First-principles data

Q: What does r2SCAN+U give for monoclinic Na$_3$MoF$_6$ (sodium molybdenum fluoride) [#14]?
A: The mean net atomic charge of Na from Bader analysis is 0.91 e, the mean net atomic charge of Mo from Bader analysis is 2.14 e and the mean net atomic charge of F from Bader analysis is -0.81 e.

Task: estimate the r2SCAN+rVV10 result for trigonal RbErMgCl$_6$ (rubidium erbium magnesium chloride) [#163].
Answer: m*$_{DOS}$ (electrons) 6.3 m₀, effective density of states at the conduction band edge at 300 K 4e+20 cm⁻³, energy difference between the first and second conduction bands 0.00 eV, hole effective mass 6.6 m₀, m$_h$* (DOS) 13 m₀ and VB effective density of states at 300 K 1.2e+21 cm⁻³

Q: What does r2SCAN+U give for BiFeSbO6 [P312]?
A: The electronic density of states at the Fermi level N(E$_F$) is 0.14 per eV per atom.

Q: What does DFT-r2SCAN give for cubic intermetallic Ba$_{12}$MgAu$_6$ [#204]?
A: The electronic density of states at the Fermi level N(E$_F$) is 0.91 per eV per atom.

Q: What does r2SCAN+rVV10 give for AuSn3Te2 [I4/mmm]?
A: The electron occupation of the 5s subshell per tellurium atom is 1.8, the centroid of the occupied Te 5s PDOS (E$_F$ = 0) is -11.60 eV, the electron occupation of the 5p subshell per tellurium atom is 4.2 and the centroid of the occupied Te 5p PDOS (E$_F$ = 0) is -3.26 eV.

Task: estimate the r2SCAN+U result for MgMn2GaO6 [P1].
Answer: formation energy from the elements -2.2 eV/atom

Q: What does DFT-r2SCAN give for orthorhombic TaNb$_6$Sb (tantalum niobium antimonide) [#38]?
A: The formation energy from the elements is -0.1 eV/atom.

Task: estimate the r2SCAN+rVV10 result for monoclinic TlIn$_2$Br$_3$ (thallium indium bromide) [#11].
Answer: electron occupation of the 6s subshell per thallium atom 1.9, occupied Tl 6s band centre relative to the VBM -4.43 eV, electron occupation of the 6p subshell per thallium atom 0.9, electron occupation of the 5s subshell per indium atom 1.7, occupied In 5s band centre relative to the VBM -2.77 eV and electron occupation of the 5p subshell per indium atom 1.0

Task: estimate the DFT-r2SCAN result for W2Ni3Si [P63/mmc].
Answer: net spin moment 0.3 μB per atom

Task: estimate the r2SCAN+rVV10 result for monoclinic C$_4$H$_{12}$N$_{14}$O$_2$ [#14].
Answer: theoretical direct band gap 3.69 eV

Task: estimate the DFT-r2SCAN result for Hf2CoB2 [P4/mbm].
Answer: plasma energy ħω_p 3.25 eV, root mean square (RMS) electron velocity on the Fermi surface 4.03 ×10⁵ m/s, ρ$_{0λ}$ product 20.5 ×10⁻¹⁶ Ω m², smallest principal plasma frequency 3.20 eV, max. plasma freq. 3.35 eV and ρλ along the most favorable axis 17.1 ×10⁻¹⁶ Ω m²

Task: estimate the r2SCAN+rVV10 result for rhombohedral CaY$_2$P (calcium yttrium phosphide) [#166].
Answer: unscreened Drude plasma energy 2.33 eV, smallest principal Drude plasma energy ħω_p 1.85 eV, lowest-energy plasmon 6.26 eV, −ε$_1$/ε$_2$ at 633 nm 0.32, solar absorptance of an opaque sample 55 % and luminous transmittance T$_{lum}$ for a 10 nm thin film 60 %